Computed values

With r2SCAN, we obtain for Pt_i in amorphous Ti₃₇Al₂₇C₃₆ (relaxed from the largest voids, mean over sites) (remark: a learned potential made the glass) a magnetic moment of Pt (at the easiest hop's saddle) of 0.0 μB and a distance from Pt to its nearest atom (at the easiest hop's saddle) of 2.31 Å.
Calculations on Pt migration by the interstitial mechanism in Ti5Si3 [P63/mcm] with r2SCAN yield a magnetic moment of Pt (in the lowest state) of 0.0 μB, a relaxation volume (in the lowest state) of 19.1 Å³, a shortest Pt-Ti distance (in the lowest state) of 2.30 Å and a shortest Pt-Si distance (in the lowest state) of 2.90 Å.